Computed values

Q: What does N12 give for cubic Y$_3$AlN (Pm-3m, #221)?
A: The formation energy per atom is -0.90 eV per atom.

Q: What does DFT-r2SCAN give for orthorhombic In$_3$AlN$_2$Sb$_2$ (Pmm2, #25)?
A: The formation energy per atom is -0.01 eV per atom.

Q: What does PET-OMAD-S (machine-learned potential) give for orthorhombic PbGe$_2$Si$_5$ (Pmm2, #25)?
A: The formation energy per atom is 0.16 eV per atom.

Q: What does PET-OMat-S (machine-learned potential) give for monoclinic W$_2$Te (C2/m, #12)?
A: The formation energy per atom is 0.29 eV per atom.

Q: What does optB88-vdW give for rhombohedral Mg$_4$Pd$_3$Cd (R-3m, #166)?
A: The formation energy per atom is -0.63 eV per atom.

Task: estimate the optPBE-vdW result for tetragonal TiCr$_2$Pd$_9$ (P4/mmm, #123) (remark: doubtful: it includes the strain energy of another functional's geometry).
Answer: formation energy per atom -0.26 eV per atom

Q: What does DFT-r2SCAN give for Zr3Ga2 (P4/mbm)?
A: The formation energy per atom is -0.62 eV per atom.

Q: What does DFT-HSE06 give for monoclinic GaNF (C2/m, #12) (remark: doubtful: it includes the strain energy of another functional's geometry)?
A: The formation energy per atom is -1.00 eV per atom.

Q: What does DFT (LDA) give for LiHfPtGa (F-43m)?
A: The formation energy per atom is -0.88 eV per atom.

Task: estimate the DFT-PBEsol result for cubic MgZrPdHg (F-43m, #216).
Answer: formation energy per atom -0.50 eV per atom

Task: estimate the DFT-r2SCAN result for Ta2Nb2MoP5 (P-6m2) (P-6m2 order with 7% unlike pairs).
Answer: formation energy per atom -0.97 eV per atom

Q: What does SevenNet-0 (machine-learned potential) give for tetragonal Fe$_2$CoB$_2$ (P4/mbm, #127) (remark: doubtful: it relaxed to a cell whose proportions differ from the given one's by over 8%)?
A: The formation energy per atom is -0.34 eV per atom.

Q: What does DFT-PBEsol give for NiCuIn2 (P-6m2)?
A: The formation energy per atom is 0.13 eV per atom.

Task: estimate the r2SCAN+rVV10+SOC result for Pt3SnSb2 (Cmcm) (remark: doubtful: it includes the strain energy of another functional's geometry).
Answer: formation energy per atom -0.45 eV per atom

Q: What does DFT-r2SCAN give for rhombohedral CaCoPt$_2$Ga$_4$ (R-3m, #166) (remark: doubtful: it includes the strain energy of another functional's geometry)?
A: The formation energy per atom is -0.59 eV per atom.

Q: What does DFT-r2SCAN give for orthorhombic NaLaZr$_2$O$_6$ (Pmn2$_1$, #31)?
A: The formation energy per atom is -3.53 eV per atom.

Q: What does DFT (LDA) give for orthorhombic Cu$_3$ZnAl$_2$ (Immm, #71) (remark: doubtful: it includes the strain energy of another functional's geometry)?
A: The formation energy per atom is -0.17 eV per atom.

Q: What does WC give for tetragonal K$_3$CrO$_4$ (potassium chromate(V)) (I-42m, #121) (remark: doubtful: it includes the strain energy of another functional's geometry)?
A: The formation energy per atom is -2.02 eV per atom.

Q: What does DFT-r2SCAN give for trigonal BaSrSc$_4$O$_8$ (P-31m, #162)?
A: The formation energy per atom is -3.48 eV per atom.

Task: estimate the PET-OMAD-S (machine-learned potential) result for monoclinic CdHg$_3$Sn$_2$Si$_2$P$_8$ (C2, #5).
Answer: formation energy per atom -0.03 eV per atom

Q: What does PET-OMat-S (machine-learned potential) give for tetragonal Fe$_3$MnNi$_{12}$ (P4/mmm, #123)?
A: The formation energy per atom is -0.10 eV per atom.

Task: estimate the DFT-PBEsol result for cubic Ir$_2$HgGa (Fm-3m, #225).
Answer: formation energy per atom 0.16 eV per atom

Q: What does BEEF-vdW give for monoclinic Co$_2$Fe$_2$Ni$_3$ (Cm, #8) (remark: doubtful: it includes the strain energy of another functional's geometry)?
A: The formation energy per atom is -0.01 eV per atom.

Task: estimate the DFT-HSE06 result for tetragonal TiNbCu$_8$ (P4/m, #83) (remark: doubtful: it includes the strain energy of another functional's geometry).
Answer: formation energy per atom 0.09 eV per atom

Task: estimate the TM result for tetragonal TiPt$_6$Sn (P4/mmm, #123).
Answer: formation energy per atom -0.67 eV per atom

Task: estimate the PET-MAD-S 1.6 (machine-learned potential) result for rhombohedral Sn$_3$GeSi$_{10}$ (R3m, #160).
Answer: formation energy per atom 0.12 eV per atom

Q: What does DFT (LDA) give for monoclinic Zn$_3$SnSi$_2$O$_8$ (C2/m, #12) (remark: doubtful: it includes the strain energy of another functional's geometry)?
A: The formation energy per atom is -2.09 eV per atom.

Task: estimate the DFT-HSE06 result for tetragonal Rb$_2$VI$_5$Br (I4mm, #107).
Answer: formation energy per atom -1.20 eV per atom

Q: What does DFT-PBEsol give for rhombohedral YPdAu$_4$ (R3m, #160)?
A: The formation energy per atom is -0.54 eV per atom.

Q: What does AM05 give for orthorhombic TiCoGe (Pnma, #62) (remark: doubtful: it includes the strain energy of another functional's geometry)?
A: The formation energy per atom is -0.69 eV per atom.

Task: estimate the vdW-DF result for C4H8N2O4 (C2/m).
Answer: formation energy per atom -0.58 eV per atom

Experimentally, CIN (R3m) has a formation enthalpy of 166.2 kJ/mol, or 0.5742 eV/atom (298 K).
Task: estimate the r2SCAN+D3(BJ) result for CIN (Pmmn).
Answer: formation energy per atom 0.42 eV per atom